Calculated properties

ruthenium (0001) bearing a complete H adlayer in the fcc positions, surface Ru atom (bonded to 2 H and 9 Ru, and to O of the adsorbate; level with the adsorbate-free surface's top heavy atom; one of 3 alike) beside reacted MeCHO (turned into C2H5O (with H from the slab, on Ru)), coverage 0.99 per nm² by r2SCAN ΔSCF on r2SCAN+rVV10 geometries (remark: other products may be lower) => binding energy of the Ru 3d5/2 photoemission line (zero at the Fermi level, calibrated using one measured line) 279.98 eV, Ru 3d5/2 binding energy shift relative to the substrate peak -0.02 eV, Ru 3d5/2 initial-state shift vs. the substrate line 0.05 eV, screening component of the substrate-referenced ruthenium 3d5/2 binding-energy shift -0.07 eV